DFT results

gaseous TaClBr2, name: dibromochlorotantalum | binary-encounter-Bethe (BEB) theory on Hartree-Fock orbitals with an ωB97M-V threshold (remark: not checked against measurements; Hartree-Fock's electronic state may differ from DFT's; a ground state's spin is unsure) | total electron-impact ionization cross section at 50 eV: 14.7 Å² | total electron-impact ionization cross section at 70 eV: 15.0 Å² | total electron-impact ionization cross section at 100 eV: 14.2 Å² | total electron-impact ionization cross section at 200 eV: 10.9 Å² | total electron-impact ionization cross section at 500 eV: 6.19 Å² | total electron-impact ionization cross section at 1000 eV: 3.71 Å²
gaseous Ag(allyl), name: (allyl)silver | binary-encounter-Bethe (BEB) theory on Hartree-Fock orbitals with an ωB97M-V threshold (remark: not checked against measurements; Hartree-Fock's electronic state may differ from DFT's) | total electron-impact ionization cross section at 50 eV: 12.5 Å² | total electron-impact ionization cross section at 70 eV: 13.1 Å² | total electron-impact ionization cross section at 100 eV: 12.8 Å² | total electron-impact ionization cross section at 200 eV: 10.4 Å² | total electron-impact ionization cross section at 500 eV: 6.26 Å² | total electron-impact ionization cross section at 1000 eV: 3.84 Å²
gaseous GaMe2(NMe3), name: dimethyl(trimethylamine)gallium | binary-encounter-Bethe (BEB) theory on Hartree-Fock orbitals with an ωB97M-V threshold (remark: not checked against measurements) | total electron-impact ionization cross section at 50 eV: 18.8 Å² | total electron-impact ionization cross section at 70 eV: 19.9 Å² | total electron-impact ionization cross section at 100 eV: 19.3 Å² | total electron-impact ionization cross section at 200 eV: 15.4 Å² | total electron-impact ionization cross section at 500 eV: 9.16 Å² | total electron-impact ionization cross section at 1000 eV: 5.63 Å²
gaseous Ni(MeCp), name: (methylcyclopentadienyl)nickel | binary-encounter-Bethe (BEB) theory on Hartree-Fock orbitals with an ωB97M-V threshold (remark: not checked against measurements; Hartree-Fock's electronic state may differ from DFT's) | total electron-impact ionization cross section at 50 eV: 15.7 Å² | total electron-impact ionization cross section at 70 eV: 16.9 Å² | total electron-impact ionization cross section at 100 eV: 16.8 Å² | total electron-impact ionization cross section at 200 eV: 14.0 Å² | total electron-impact ionization cross section at 500 eV: 8.69 Å² | total electron-impact ionization cross section at 1000 eV: 5.42 Å²